We ran r2SCAN ΔSCF on r2SCAN+rVV10 geometries on a surface Mo atom (bonded to 10 Mo, and to S of the adsorbate; level with the adsorbate-free surface's top heavy atom; one of 2 alike) beside reacted BuSH (split into C4H9S (on Mo) and H (on Mo)) on bare Mo(110) slab (coverage 0.89 × 10¹⁴ cm⁻²) (remark: its lab check passed, but had no case like this; other products may be lower) and found that its molybdenum 3d5/2 electron binding energy below the Fermi level after calibration against a single experimental peak is 227.72 eV, its Mo 3d5/2 chemical shift referenced to the substrate's own Mo 3d5/2 line is -0.18 eV, its Mo 3d5/2 initial-state shift vs. the substrate line is -0.06 eV and its final-state contribution to the Mo 3d5/2 core-level shift relative to the substrate peak is -0.12 eV.